Simulation summary

formula; symmetry; theory; bulk modulus [GPa]
TaWSi4; P4/mmm; r2SCAN+rVV10; 216
Lu2CuO4; I4/mmm; r2SCAN+U; 171
ZrW2N4; Pbcn; r2SCAN; 277
Cs2TlAs4P3; Cc; r2SCAN+rVV10; 12
Ti3Nb3Ga2; R32; PBEsol; 150
NdLuSc2O6; Ibca; r2SCAN; 159
K2Cu3S2Cl; R-3m; r2SCAN+rVV10; 19
RaTl; Cmcm; r2SCAN; 20
CrRhF6; R-3; r2SCAN+U; 56
hafnon (HfSiO4); -; r2SCAN; 237
Dy3Cu3Sb4; I-43d; r2SCAN; 84
ScMnPt2; P4/mmm; r2SCAN; 164
CsCuO; Cmcm; r2SCAN+U; 24
Ag2HgBr4; Cmmm; r2SCAN+rVV10; 34
Ta2CP; P63/mmc; r2SCAN; 252
LaPb3O; P4/nmm; r2SCAN; 47
BaC6; P63/mmc; r2SCAN; 146
Lu2S3; R-3c; r2SCAN; 82
FeBeGe; I4mm; PBEsol; 189
La3Ga3Al2O12; Ia-3d; r2SCAN; 166
Ta4C3SCl; R3m; r2SCAN; 91
CoSbTe; P213; r2SCAN; 100
BiCdO3; R3; r2SCAN; 116
RaCu2SnTe4; P3121; r2SCAN+rVV10; 35
Ni2SnAs; P-6m2; r2SCAN; 137
SrB4S7; Pmn21; r2SCAN; 71
AlC2P; P-4m2; r2SCAN; 210
AlVO4; P-1; r2SCAN+rVV10; 119
YPd3Se4; Pm-3n; r2SCAN; 97
Cs2Rh2AlAs2Te2; P-4m2; r2SCAN; 39
Lu3HfPt4Sn4; I-42m; r2SCAN; 119
KAl2GeAs; P2/m; r2SCAN+rVV10; 45